crystal & system & functional & remark & E(0/-1) − E_V, with E_V of Si0.5Ge0.5 [eV] \\
\hline
interstitial H near the interface of Si0.5Ge0.5 strained to Si(001) & depth 4.2 Å in Si0.5Ge0.5 (interface 1), 2-fold Si coordination for q = +1, 1-fold for q = -1 & TASK & one site in one model; one charge is only metastable; the same calculation in HSE06 missed its lab check & -0.02 \\